Calculated properties

compound; space group; theory; average volume per atom [Å³ per atom]
LaIn2Sn2; Cmcm; DFT (r2SCAN); 27.4
triclinic NaLi2ICl6; P1; r²SCAN+rVV10; 25.4